{"compound": "Rb2MnGeBr6", "space_group": "Fm-3m", "method": "r2SCAN+U+rVV10", "VB1–VB2 splitting in the spin channel of the VBM [eV]": 0.35}
{"compound": "SrPuBr4", "space_group": "R-3m", "method": "HSE06 hybrid DFT", "calculated E_g^dir [eV]": 1.54}
{"compound": "Ti12Al3Si", "space_group": "Pmmm", "method": "r2SCAN meta-GGA", "shortest Ti–Ti distance [Å]": 2.51, "minimum titanium–silicon bond distance d_min [Å]": 2.79, "minimum titanium–aluminum bond distance d_min [Å]": 2.83}
{"compound": "Zr2Re", "space_group": "P42/mnm", "method": "r2SCAN meta-GGA", "volume [Å^3/atom]": 20}
{"compound": "TiCo3", "space_group": "R-3m", "method": "r2SCAN meta-GGA", "avg. Bader charge (Ti) [e]": 1.38, "avg. Bader charge (Co) [e]": -0.46}
{"compound": "BaAg6Si2", "space_group": "P4/mmm", "method": "r2SCAN meta-GGA", "average volume of barium atoms by Bader partitioning [Å³]": 24.6, "average volume of silver atoms by Bader partitioning [Å³]": 19.0, "average volume of silicon atoms by Bader partitioning [Å³]": 20.0}
{"compound": "CrFe2Pd9", "space_group": "P4/mmm", "method": "r2SCAN meta-GGA", "3d-projected electron count per Cr site in the occupied bands": 4.8, "occupied Cr 3d band centre relative to E_F [eV]": -1.70, "3d-projected electron count per Fe site in the occupied bands": 6.3, "occupied Fe 3d band centre relative to E_F [eV]": -4.04, "4d-projected electron count per Pd site in the occupied bands": 9.3, "occupied Pd 4d band centre relative to E_F [eV]": -2.92}
{"compound": "ordered Ba0.25Sr0.75I2", "space_group": "R-3m", "method": "r2SCAN+rVV10", "energy above the convex hull [meV/atom]": 40, "cohesion energy [eV per atom]": 3.58, "calculated density [g/cc]": 4.18, "formation energy per atom including spin-orbit coupling [eV per atom]": -1.925}
{"compound": "MnAl2I6Br2", "space_group": "C2/m", "method": "HSE06 hybrid DFT", "calculated band gap [eV]": 3.8}
{"compound": "Ca2LaAgSe4", "space_group": "P2/m", "method": "HSE06 hybrid DFT", "calculated band gap [eV]": 1.8}
{"compound": "Co3Ga7", "space_group": "Im-3m", "method": "r2SCAN meta-GGA", "Co-3d N(E_F) per eV per Co atom": 0.91, "Ga-4s N(E_F) per eV per Ga atom": 0.044, "Ga-4p N(E_F) per eV per Ga atom": 0.16}
{"compound": "TiVAg", "space_group": "I4/mmm", "method": "r2SCAN meta-GGA", "hyperbolic window width [eV]": 0.00, "average interband contribution to Im(ε) in the 800–2500 nm range": 44}